According to optB88-vdW//rev-vdW-DF2, CCHCHCCHCC/Ru(10$\bar{1}$5) (remark: the same calculation in rev-vdW-DF2 missed its lab check) has a formation energy (against CH4(g) and H2(g)) of 6.41 eV.